{"formula": "ordered Sr0.5Ca0.5TiO3", "sg": "Fm-3m, No. 225", "xc": "GGA-PBEsol", "mean electron effective mass [electron masses]": 0.53}
{"formula": "HfSnTi2O8", "sg": "P2", "xc": "GGA-PBEsol", "mean electron effective mass [electron masses]": 1.24}
{"formula": "theta-aluminum(III) oxide", "sg": "C2/m, No. 12", "case": "-1.5% biaxial strain in the (001) plane", "xc": "GGA-PBEsol", "mean electron effective mass [electron masses]": 0.39}
{"formula": "MgCdS2", "sg": "R-3m", "case": "+0.75% biaxial strain in the (0001) plane", "xc": "TASK", "mean electron effective mass [electron masses]": 0.35}
{"formula": "thortveitite-type scandium pyrosilicate", "case": "-3% biaxial strain in the (001) plane", "xc": "GGA-PBEsol", "mean electron effective mass [electron masses]": 2.00}
{"formula": "Pb2TiSnO6", "sg": "P4/mmm, No. 123", "xc": "GGA-PBEsol", "mean electron effective mass [electron masses]": 0.70}
{"formula": "PbBeS2", "sg": "P3m1, No. 156", "xc": "r²SCAN", "mean electron effective mass [electron masses]": 0.54}
{"formula": "TiGeSi2N4O2", "sg": "P1, No. 1", "xc": "LAK", "remark": "doubtful", "mean electron effective mass [electron masses]": 1.71}
{"formula": "Au2AsPO8", "sg": "C2", "xc": "GGA-PBEsol", "mean electron effective mass [electron masses]": 3.05}
{"formula": "disilicon dinitride oxide", "sg": "Cmc21, No. 36", "case": "+3% biaxial strain in the (100) plane", "xc": "PBE+D3", "mean electron effective mass [electron masses]": 0.45}
{"formula": "PIN", "sg": "Amm2, No. 38", "xc": "revPBE", "mean electron effective mass [electron masses]": 0.81}
{"formula": "ordered In0.5Ga0.5Se", "sg": "P63mc, No. 186", "xc": "RPBE+D3(BJ)", "mean electron effective mass [electron masses]": 0.09}
{"formula": "Cd3Mg4O7", "sg": "Imm2, No. 44", "case": "+0.5% uniaxial strain along [010]", "xc": "LDA", "mean electron effective mass [electron masses]": 0.23}
{"formula": "Cd2CrMoO8", "sg": "I-4m2", "xc": "GGA-PBE", "remark": "doubtful", "mean electron effective mass [electron masses]": 6.23}
{"formula": "ordered PbS0.25Se0.25Te0.5", "sg": "Pm, No. 6", "xc": "r²SCAN", "mean electron effective mass [electron masses]": 0.17}
{"formula": "Cd3Ga2SiO8", "sg": "Cm, No. 8", "xc": "r²SCAN", "mean electron effective mass [electron masses]": 0.24}
{"formula": "SrAl2HfO6", "sg": "R32, No. 155", "xc": "GGA-PBEsol", "mean electron effective mass [electron masses]": 0.66}
{"formula": "ZrPtS2Se2", "case": "isolated sheet, +0.8% biaxial strain in its plane", "xc": "r²SCAN", "remark": "doubtful: the k-points may have missed a band edge, or a crossing of bands", "mean electron effective mass [electron masses]": 0.43}
{"formula": "ordered Mg0.5Zn0.5O", "sg": "Cm, No. 8", "case": "+3% uniaxial strain along [010]", "xc": "r2SCAN+rVV10", "mean electron effective mass [electron masses]": 0.28}
{"formula": "Pb3Si3N8", "sg": "R3, No. 146", "xc": "GGA-PBE", "remark": "doubtful: the gap is so narrow that the bands may be inverted", "mean electron effective mass [electron masses]": 0.14}
{"formula": "ordered W0.25Mo0.75Te2", "sg": "Imm2, No. 44", "case": "-1.5% biaxial strain in the (010) plane, other dimensions held", "xc": "rev-vdW-DF2", "remark": "doubtful", "mean electron effective mass [electron masses]": 0.43}
{"formula": "trimagnesium diphosphide", "sg": "P-3m1, No. 164", "xc": "GGA-PBEsol", "mean electron effective mass [electron masses]": 0.33}
{"formula": "Cd5ZnS5Se", "sg": "P2, No. 3", "case": "-3% uniaxial strain along [001]", "xc": "r²SCAN", "mean electron effective mass [electron masses]": 0.15}
{"formula": "LiBiTiSnO6", "sg": "R3", "xc": "r²SCAN", "remark": "doubtful", "mean electron effective mass [electron masses]": 4.37}